Calculated properties

compound & space group & theory & result \\
\hline
monoclinic Sr$_{4}$Zn$_{2}$As$_{2}$BiSb & Cm, #8 & PBEsol & average distance between Bi and its 2 nearest neighbours 2.690 Å; average distance between Sb and its 2 nearest neighbours 2.637 Å \\
triclinic BiSb$_{3}$P$_{4}$S$_{4}$ & P1, #1 & HSE06+D3 & average distance between Bi and its 2 nearest neighbours 2.625 Å \\